| formula | space group | theory | result |
|---|---|---|---|
| Dy2Ti3Si4 | P41212 | r²SCAN | absorption of a small sphere in water (400 to 700 nm) 15 μm²/μm³; absorption of a small sphere in water (700 to 1350 nm) 6.2 μm²/μm³ |
| La-Ni-Cu-Ga compound La2NiCu3Ga4 | P-4m2, #115 | r²SCAN | calculated band gap 0.00 eV |
| Y6GeAs5 | C2/m | r²SCAN | plasma frequency 2.81 eV; rms Fermi velocity 4.84 ×10⁵ m/s; resistivity times mean free path 33.3 ×10⁻¹⁶ Ω m²; lowest plasma frequency 2.75 eV; highest plasma frequency 2.89 eV; resistivity times mean free path along best axis 31.6 ×10⁻¹⁶ Ω m² |
| Au(SeO3)Cl | P-1 | r2SCAN + spin-orbit coupling | r2SCAN gap with the coupling 1.72 eV |